DFT results

Calculations on Cd1 In1 Pd1 Ru1 in F4̄3m with HSE06 yield a lowest zone-center optical phonon frequency (negative if imaginary) of 149.7 cm⁻¹.